formula, symmetry, method, wavelength (dip in reflectance) [nm], reflectance (dip in reflectance) [%]
Ag₂RhLa₃, #65, DFT (r2SCAN), 720, 48
In₅La₄Ba, #123, DFT (r2SCAN), 660, 59
Fe₃Cr, #65, DFT (r2SCAN), 490, 56
La2CuS4, P21/m, DFT (r2SCAN), 640, 22
Co₂B, #140, DFT (r2SCAN), 490, 49
InRhYb, #62, DFT (r2SCAN), 420, 50
AlZn₁₇Y, #160, DFT (r2SCAN), 690, 70
Pd₄Y₃P₄, #71, DFT (r2SCAN), 720, 38
In₅Ag₃Ba₂, #115, DFT (r2SCAN), 630, 57
Mg₃Sc, #194, DFT (r2SCAN), 430, 51
ZnCu₂Nb, #123, DFT (r2SCAN), 560, 47
CoSi₂, #64, DFT (r2SCAN), 500, 35
In₆CdRb, #123, DFT (r2SCAN), 480, 62
Rh₃CoSc₄, #123, DFT (r2SCAN), 430, 35
AlGaPt₂Y, #119, DFT (r2SCAN), 430, 33
Y₆CO₃N₂, #12, DFT (r2SCAN), 590, 2
YZnGa, Imm2, DFT (r2SCAN), 500, 39
La2Rh2Zn, P4/mbm, DFT (r2SCAN), 630, 55
perovskite NiCaH₃, -, DFT (r2SCAN), 610, 5
AgCu₂NiSc₄, #166, DFT (r2SCAN), 490, 31
Ca2Pd2As, Immm, DFT (r2SCAN), 400, 37
shandite-type Pb₂Pd₃Se₂, -, DFT (r2SCAN), 670, 46
AuPdHfSc, #216, DFT (r2SCAN), 420, 22
SnIr₄La₂As₃, #115, DFT (r2SCAN), 550, 42
URu2Rh, P4/mmm, DFT (r2SCAN), 520, 59
La₂Pd₄Ge₃Bi, #115, DFT (r2SCAN), 420, 36
GaCuSr₂, #11, DFT (r2SCAN), 490, 37
InGd₂Ge₂, #127, DFT (r2SCAN), 650, 49
ScAgGa2, Cmcm, DFT (r2SCAN), 410, 50
PdRhMg₃, #63, DFT (r2SCAN), 410, 46
Al₂Cu, #139, DFT (r2SCAN), 520, 71
Fe₂MnCr, #216, DFT (r2SCAN), 540, 54